Computed values

We ran DFT-PBEsol on Ge2Si (space group C2/m) and found that its shortest Si–X distance (X any atom) is 2.350 angstrom.